Simulation summary

Calculations on BaZnB2O5 in C2 with r2SCAN+rVV10 yield a lowest optical vibration of 101 cm⁻¹, a highest vibration at Γ, with the longitudinal shift of 1475 cm⁻¹ and a total width of the hyperbolic ranges of 527 cm⁻¹.